{"formula": "Ga₂TeS", "sg": "Fmmm", "xc": "r2SCAN meta-GGA", "atomic volume [Å3/atom]": 25.5}